Calculated properties

r2SCAN shifted to the HSE06 gap gives LiTl3Mo2O8 (P63mc) a photon energy hν at the 1 per micron onset of direct absorption of 4.78 eV, a calculated excess of the optical onset over the energy gap of 0.08 eV, a photon energy hν at the 10 per micron onset of direct absorption of 4.87 eV, an α_dir(589 nm) of 0.00 per μm and a limiting efficiency of a 0.5-micrometre-thick solar cell based on the direct absorption spectrum of 0.0 %. DFT (r2SCAN) gives LaCu2ScO2Se2 (P4mm) a volumetric mass density of 6.30 g/cm3. DFT (r2SCAN) predicts that Sc2Au2Ga (P4/mbm) has an unscreened Drude plasma energy of 4.23 eV, a lowest bare plasma energy over all polarisations of 3.07 eV, a lowest bulk plasmon energy of 12.60 eV, a −Re(ε)/Im(ε) at a wavelength of 633 nm of 0.10, an opaque-surface solar absorptance α_sol of 37 % and a luminous transmittance T_lum for a 10 nm thin film of 24 %. r2SCAN with spin–orbit coupling gives C6H14N4 (C2/c) a spin-orbit-induced spin splitting in the valence band of 0.00 meV, a valence-band spin-splitting strength αv of 0.00 eV Å, a CB spin splitting of 0.00 meV and a conduction-band spin-splitting coefficient α of 0.00 eV Å. r2SCAN+rVV10 predicts that Sr2NI (R-3m) has a N 2p PDOS per atom integrated over occupied states of 4.8, an occupied N 2p band centre relative to the VBM of -0.34 eV, an I 5p PDOS per atom integrated over occupied states of 5.7 and an occupied I 5p band centre relative to the VBM of -3.35 eV. r2SCAN+rVV10 shifted to the HSE06 gap predicts that DyHIBr (R3m) (remark: 4f levels left out) has a photon energy hν at the 1 per micron onset of direct absorption of 4.33 eV, a calculated excess of the optical onset over the energy gap of 0.26 eV, a photon energy hν at the 10 per micron onset of direct absorption of 4.39 eV, an α_dir(589 nm) of 0.00 per μm and a limiting efficiency of a 0.5-micrometre-thick solar cell based on the direct absorption spectrum of 0.0 %. DFT (r2SCAN) predicts that MgNi2H3 (Cmce) has a real part of the dielectric constant at a wavelength of 633 nm of 4.5 and an ε2 at 633 nm of 5.7. r2SCAN+rVV10 gives Ba2USbSe6 (P21/c) a Ba 5p PDOS per atom integrated over occupied states of 6.0, an occupied Ba 5p band centre relative to the VBM of -12.75 eV, a U 6d PDOS per atom integrated over occupied states of 2.7, a U 5f PDOS per atom integrated over occupied states of 2.9, an occupied U 5f band centre relative to the VBM of -1.05 eV and a Sb 5s PDOS per atom integrated over occupied states of 1.9.